Computed values

1. ordered In0.5Al0.5P0.75As0.25(11-20) slab in P3m1, trigonal, 8.1 Å film: DFT-PBEsol theoretical band gap 1.75 eV
2. Pd8Cu2In in C2/m, monoclinic: hybrid DFT (HSE06) theoretical band gap 0.00 eV
3. AuIn3(001) slab in Pmmn, orthorhombic, 18.1 Å film: DFT-PBEsol theoretical band gap 0.00 eV
4. LaY2Sc2, (101) slab, about 12 Å thick (on the ordered crystal's own axes): DFT-PBEsol theoretical band gap 0.00 eV
5. α-Rb2Te in Pnma, (010) surface, 5.5 Å film: HISS theoretical band gap 2.22 eV [experimental value: bulk Rb2Te (phase not stated): band gap 3.3 eV]
6. ordered Cd0.6Hg0.4Se(11-20) slab in R3m, rhombohedral, 4.3 Å film: DFT (r2SCAN) theoretical band gap 1.86 eV
7. Tl8Ga in C2/m, monoclinic: hybrid DFT (HSE06) theoretical band gap 0.00 eV
8. ordered Cd0.2Zn0.8S0.4Se0.6(11-20) slab in R3m, rhombohedral, 7.9 Å film: hybrid DFT (HSE06) theoretical band gap 2.91 eV
9. IrCo2Cu2Al5 in C2/m, monoclinic: DFT-PBEsol theoretical band gap 0.00 eV
10. PdTeI in P42/mmc, (001) surface, 8.4 Å film: DFT (r2SCAN) theoretical band gap 0.00 eV
11. HfTa5Mo6(001) slab in Immm, orthorhombic, 6.8 Å film: HSEsol theoretical band gap 0.00 eV
12. CaZnP in C2/m, (110) surface, 3.7 Å film: hybrid DFT (HSE06) theoretical band gap 1.14 eV
13. PbSnPo2(11-20) slab in R-3m, rhombohedral, 9.2 Å film: DFT-PBEsol theoretical band gap 0.28 eV
14. Ti3CN2 in P4/nmm, tetragonal: HSE12s theoretical band gap 0.00 eV
15. Ir2AuZn3(110) slab in P4/mmm, tetragonal, 6.5 Å film: hybrid DFT (HSE06) theoretical band gap 0.00 eV
16. Ca2HgBr6 in C2/m, monoclinic, two-dimensional (2D) nanosheet, 2 layers: HSE06+D3(BJ) theoretical band gap 3.28 eV